gas-phase ion-pair formation e⁻ + GaBr3(thf) → GaBr3⁻ + THF⁺ + e⁻, thf: tetrahydrofuran | ωB97M-V//ωB97X-D3(BJ) (remark: not checked against measurements) | thermochemical threshold E_th(0 K): 8.35 eV
amorphous InGaO_x (In/Ga = 1/1), Ga atom (bonded to 5 O; 3.43 Å from the defect) at interstitial H (charge -1; as H on metal; nearest metals In at 1.9 Å, In at 2.0 Å, Ga at 2.6 Å, In at 2.9 Å and Ga at 3.4 Å) | HSE06 on r2SCAN geometries (remark: such values missed their lab check; a learned potential made the glass; usually not the lowest form at this charge; includes a lasting rearrangement of the glass) | gallium-71 quadrupolar coupling C_Q: -18.7 MHz
molecular H₂ interstitial defect in amorphous GaZnO (Ga/Zn = 1/1), E_F at the CBM, relative to H₂ gas | HSE06 (remark: a learned potential made the glass; not checked against measurements) | standard deviation of the formation energy across sites next to voids where H₂ remains intact (q = 0): 0.11 eV
3C-SiC (F4̄3m, no. 216), Zr_Si defect, neutral point defects, number density 1·10²⁰ cm⁻³ | PBEsol (partly with r2SCAN force constants) + T-matrix and Boltzmann transport (remark: the same calculation in r2SCAN missed its lab check; from a small supercell, whose images affect the defect strongly) | defect contribution to the mean phonon scattering rate at 2 THz: 1.0 ns⁻¹ | defect contribution to the mean phonon scattering rate at 3 THz: 11 ns⁻¹ | defect contribution to the mean phonon scattering rate at 4 THz: 220 ns⁻¹ | defect contribution to the mean phonon scattering rate at 6 THz: 130 ns⁻¹ | defect contribution to the mean phonon scattering rate at 8 THz: 98 ns⁻¹ | defect contribution to the mean phonon scattering rate at 12 THz: 65 ns⁻¹
Cu (Fm3̄m, no. 225), C-N interstitial pair, 108-site supercell, C–N distance 4.38 Å, no shared host neighbors, C coordinated by 6 Cu and N by 6 Cu | r2SCAN | V_rel(pair) − ΣV_rel(isolated defects): -0.2 Å³ | maximum host-atom displacement: 0.14 Å | C Bader charge: -0.93 e | nearest C–Cu separation: 1.90 Å | N Bader charge: -1.20 e | nearest N–Cu separation: 1.91 Å
amorphous Al2O3 with 7.2 OH per nm², reaction OH* + EtOH → OEt* + H2O (EtOH = ethanol), 1.11 nm² cell | ωB97M-V//r2SCAN+rVV10 (remark: not checked against measurements; one patch of a glass that a learned potential made; the slab has a lower form) | E(adsorbed products) − E(separated reactants): -0.58 eV | ΔE_rxn (separated reactants → separated products): -0.08 eV | energy cost of desorbing the volatile by-product: 0.49 eV
amorphous indium gallium zinc oxide with an atomic ratio of In:Ga:Zn = 1:3:2, Ga atom (bonded to 4 O; 3.22 Å from the defect) at an O vacancy holding one H (charge +1; as H on metal; the missing O was bonded to 1 In, 1 Ga and 2 Zn; nearest metals Ga at 1.8 Å, Zn at 1.9 Å, In at 2.4 Å, Zn at 2.6 Å and Ga at 3.6 Å) | r2SCAN (remark: such values missed their lab check; a learned potential made the glass) | gallium-71 quadrupolar coupling C_Q: 14.9 MHz | EFG asymmetry parameter η: 0.24
gas-phase reaction Rh2Cl2(PF3)4 → 2 RhCl(PF3)2 | r2SCAN-D4//PBE0-D3(BJ) (remark: not checked against measurements) | dissociation enthalpy (T = 298 K): 219.0 kJ mol⁻¹
HfCl4 adsorbed on bare bixbyite In2O3(111), coverage 0.56 per nm², intact | r2SCAN+rVV10 (remark: partly dissociated, with a bond stretched by over 18%; at best metastable, as a reacted form is lower in r2SCAN+rVV10) | shortest Cl_ads–In_surf bond distance: 2.66 Å | shortest Hf_ads–O_surf bond distance: 1.96 Å | largest change in d(Hf–Cl) from the free to the adsorbed molecule: 0.582 Å
Ta (Im3̄m, no. 229), O diffusing interstitially | RPBE + harmonic transition-state theory on rescaled r2SCAN geometries and vibrations (remark: the same calculation in r2SCAN missed its lab check on diffusivities) | log10 of the diffusion coefficient in m²/s at 100 °C: -18.6 | log10 of the diffusion coefficient in m²/s at 400 °C: -13.4 | log10 of the diffusion coefficient in m²/s at 800 °C: -10.9 | effective activation energy of diffusivity, −k_B d(ln D)/d(1/T), at 400 °C: 0.87 eV | log10 of the diffusion pre-exponential factor D_0 (m²/s) at 400 °C: -6.8
gaseous SeBr2, name: selenium dibromide | binary-encounter-Bethe (BEB) theory on Hartree-Fock orbitals with an ωB97M-V threshold (remark: not checked against measurements) | maximum total ionisation cross section by electron impact: 11.9 Å² | electron energy at the ionization cross section maximum: 60 eV
the aqueous reaction SiH(OH)(CH3)(SiH3) + HF → SiF(OH)(CH3)(SiH3) + H2, undissociated molecules at 1 mol/L in pure water, no explicit solvent | PBE0-D3(BJ)/SMD//B3LYP-D4 (remark: checked against only a few measurements; the continuum hydrates HF too weakly) | Gibbs free energy of reaction at 25 °C: -111.9 kJ mol⁻¹
single gas-phase pair of neutral Li and V atoms, pair energy minus the sum of the isolated-atom energies, lowest state found | scalar-relativistic PBE0 (remark: not checked against measurements) | two-body interaction energy at 1.3 Å separation: 5.491 eV | two-body interaction energy at 1.4 Å separation: 3.962 eV | two-body interaction energy at 1.5 Å separation: 2.753 eV | two-body interaction energy at 1.6 Å separation: 1.815 eV | two-body interaction energy at 1.8 Å separation: 0.556 eV | two-body interaction energy at 2 Å separation: -0.185 eV
amorphous InGaZnO₄ cooled from the melt at 270 K/ps, Ga atom (neighbours O at 1.80, 1.81 and 1.84 Å; H at 1.70 Å; nearest metal Zn at 3.02 Å; 1.7 Å from the defect) at an O vacancy holding one H (charge -1; as H on metal; the missing O was bonded to 1 In, 1 Ga and 2 Zn; nearest metals Ga at 1.9 Å, Zn at 2.1 Å, In at 2.3 Å, Ga at 2.4 Å and Zn at 2.5 Å) | LAK on r2SCAN geometries (remark: such values missed their lab check; a learned potential made the glass; metals trap two of the electrons, and in HSE06 such forms are almost never as stable as charge +1) | gallium-71 quadrupolar coupling C_Q: 15.3 MHz | EFG asymmetry parameter η: 0.86
bare Si(100), with buckled dimers (p(2×2)), Zr atom (bonded to 4 N, and to 2 Si of the surface) of intact adsorbed Zr(NMe2)4, coverage 0.85 per nm² | HSE06 ΔSCF on r2SCAN+rVV10 geometries (remark: not checked against measurements; less sure, as electrons probably drifted into a level that the hole pulls down; less sure for a transition metal in a compound) | core-level Zr 3d5/2 binding-energy shift (relative to Zr bonded to 4 N in gaseous Zr(NMe2)4): 0.49 eV
HNEtMe adsorbed on hydroxylated monoclinic ZrO2(-111), with 4.5 bridging OH per nm², adsorbed without dissociation, 0.75/nm² | r2SCAN+rVV10 | sum of the net atomic Bader charges over the adsorbate: 0.05 e | adsorbate-induced shift of the vacuum level: -0.42 eV
amorphous In-Ga-Zn oxide (In:Ga:Zn = 3:1:2), Zn atom (neighbours O at 1.94, 2.04, 2.16 and 2.21 Å; H at 1.66 Å; nearest metal Zn at 2.90 Å; 1.66 Å from the defect) at interstitial H (charge -1; as H on metal; nearest metals Zn at 1.7 Å, In at 2.0 Å, Ga at 2.9 Å, Zn at 2.9 Å and Zn at 3.2 Å) | LAK on r2SCAN geometries (remark: such values missed their lab check; a learned potential made the glass; usually not the lowest form at this charge) | ⁶⁷Zn quadrupolar coupling constant C_Q: -24.6 MHz | EFG asymmetry parameter η: 0.32
NiSi (Pnma), interstitial P, P takes a site of Ni and pushes that atom out, under 1 bar each of PH3 and H2, if no compound forms | RPBE on rescaled r2SCAN geometries (remark: not checked against measurements) | log10 of the phosphorus solubility (atoms per host atom) at 100 °C: -35.0 | log10 of the phosphorus solubility (atoms per host atom) at 400 °C: -19.2 | log10 of the phosphorus solubility (atoms per host atom) at 800 °C: -11.8
elementary step CF₂O* + * → CF₂* + O* on Mo(110) | rev-vdW-DF2 (remark: this method missed its lab check) | forward barrier E_a,fwd, referenced to the adsorbed reactant: 0.12 eV | apparent activation energy relative to the gas-phase reactant: -1.30 eV
gaseous (1,5-cyclooctadiene)(ethylcyclopentadienyl)iridium (Ir(EtCp)(cod)), Ir atom (bonded to 9 C), isolated molecule | HSE06 ΔSCF on r2SCAN+rVV10 geometries (remark: its lab check passed, but lacked some of these elements; its calibration, in a metal, may not carry over; less sure for a transition metal in a compound) | Ir 4f7/2 binding energy (referenced to the vacuum level, calibrated to one measured line): 66.20 eV
alpha-Si₃N₄ (P31c, no. 159), Be_Si defect, at the 6c position, 4 × N at ⟨d⟩ = 1.73 Å | r2SCAN | Bader charge of the Be atom in charge state 0: 1.74 e | Bader charge of the Be atom in charge state -1: 1.74 e | Bader charge of the Be atom in charge state -2: 1.74 e
additional sodium atom in the amorphous Al₃O₃N matrix, charge state +1, averaged over the lowest-energy site in each cell | r2SCAN (remark: a learned potential made the glass) | net Bader charge of Na: 0.85 e | total magnetisation: 0 μB
single gas-phase pair of neutral Sr and Zr atoms, for the lowest-energy unrestricted determinant found | scalar-relativistic r2SCAN | spin-squared expectation value ⟨S²⟩ at 1.3 Å: 6.01 | spin-squared expectation value ⟨S²⟩ at 1.4 Å: 6.01 | spin-squared expectation value ⟨S²⟩ at 1.5 Å: 6.01 | spin-squared expectation value ⟨S²⟩ at 1.6 Å: 6.02 | spin-squared expectation value ⟨S²⟩ at 1.8 Å: 6.04 | spin-squared expectation value ⟨S²⟩ at 2 Å: 6.11
Ru (P6₃/mmc, no. 194), P_Ru defect | r2SCAN + defect scattering theory | orientationally averaged specific residual resistivity (dilute limit): 8.28 μΩ cm per at.% | specific residual resistivity along the a axis (dilute limit): 8.69 μΩ cm per at.% | specific residual resistivity along the c axis (dilute limit): 7.48 μΩ cm per at.%